Calculated properties

Rh_Si in 3C-silicon carbide (No. 216) (q = +1, n_def = 1 × 10²⁰ cm⁻³, no scattering by free carriers) was studied in HSE06 (partly with r²SCAN force constants) + T-matrix and Boltzmann transport (remark: the same calculation in r2SCAN missed its lab check on dopants that give free carriers; the defect's scattering is probably a little low; may not be converged in the phonon mesh; from a small supercell, whose images affect the defect strongly), where its phonon heat conductivity at a temperature of 200 K equals 296 W/mK, its phonon heat conductivity at a temperature of 400 K equals 178 W/mK and its phonon heat conductivity at a temperature of 600 K equals 129 W/mK.